{"formula": "CuNi2Co", "sg": "C2/m, monoclinic", "case": "+2% biaxial strain in (001), no Poisson relaxation", "xc": "EAM (force field)", "strain energy per atom [meV per atom]": 9.928, "average in-plane stress (σxx + σyy)/2 (tensile > 0) [GPa]": 6.615}
{"formula": "Zn5S2Se2Te", "sg": "I-4m2, tetragonal", "case": "+3% uniaxial deformation along [001]", "xc": "PBEsol0", "theoretical lowest direct bandgap [eV]": 2.597}